Calculated properties

Task: estimate the DFT (r2SCAN) result for Ti5C4N (Immm).
Answer: volume 10.0 Å³ per atom

Q: What does DFT (r2SCAN) give for a neutral Ti-on-La antisite (site 2 of 3) in La3Ti4O12 (Amm2) (38-atom cell)?
A: The mean outward shift of the defect site's first shell of neighbours is -0.059 Å and the largest shift of a host atom is 0.487 Å.

Q: What does CAM-B3LYP give for Sb substituting for Se (site 1 of 3) in La3AgSiSe7 (P63) (1 in 28) (remark: doubtful)?
A: The calculated widest gap near the Fermi level is 3.455 eV.

Task: estimate the hybrid DFT (HSE06) result for the Ta2NbP(010) surface (Cmcm) (4.8 Å film).
Answer: calculated band gap 0.00 eV

Q: What does DFT-PBEsol give for Co at the Fe position (CoFe) (site 4 of 4) in Fe15Ni (Pm-3m) (1 in 30)?
A: The density of states within about 0.4 eV of the Fermi level is 0.989 states/eV per atom, the spin polarisation near the Fermi level is 10.00 %, the net spin moment of the cell is 69.23 μB and the largest spin moment on one atom is 2.363 μB.

Task: estimate the WC result for Au substituting for Pd in BaPd3Ga2 (P6/mmm) (1 in 18).
Answer: density of states within about 0.4 eV of the Fermi level 0.373 states/eV per atom

Q: What does hybrid DFT (HSE06) give for V substituting for W (next to 5 S and 1 Te) in a sheet of W2S3Te (1 in 12) (remark: doubtful)?
A: The electron affinity is 5.55 eV.

Q: What does DFT-PBEsol give for the Fe8Si(101) surface (I4/mmm) (6.2 Å film)?
A: The calculated band gap is 0.00 eV.

Q: What does optB88-vdW give for the (110) surface of monoclinic ZrO2 (P21/c) (3.6 Å film)?
A: The ionization energy is 6.75 eV.

Task: estimate the DFT (r2SCAN) result for the ordered In0.25Ga0.75P0.75As0.25(11-20) surface (R3m) (9.9 Å film).
Answer: surface energy 0.68 J/m²

Task: estimate the r2SCAN+D3(BJ) result for a neutral vacancy on the Al sublattice (VAl) in a sheet of AlGeTe3 (40-atom cell) (remark: doubtful).
Answer: net spin moment of the cell 3 μB

Q: What does SOGGA give for the (10-10) surface of ScCu3Ga2 (P63/mmc) (10.7 Å film)?
A: The density of states within about 0.2 eV of the Fermi level is 0.479 states/eV per atom.

Q: What does DFT-PBEsol give for a (001) film of CoNi2 (about 10 Å thick, with Si for the outermost Ni)?
A: The density of states within about 0.2 eV of the Fermi level is 1.318 states/eV per atom, the spin polarisation near the Fermi level is -68.07 % and the largest spin moment on one atom is 1.672 μB.

Q: What does OFR2 give for Pb at the Pt position (PbPt) in Pt2Si3 (P63/mmc) (1 in 12) (remark: doubtful: it includes the strain energy of another functional's geometry)?
A: The substitution energy is 3.96 eV.

Task: estimate the hybrid DFT (HSE06) result for the ordered Mg0.25Hg0.5Zn0.25S(11-20) surface (R3m) (6.0 Å film).
Answer: mean distance to the nearest neighbour 2.374 Å, distance between the film's outermost nuclei 4.473 Å and shortest distance between two atoms 2.277 Å

Q: What does r2SCAN+rVV10 give for the IrCo2Ni(11-20) surface (P-6m2) (5.2 Å film)?
A: The calculated band gap is 0.00 eV.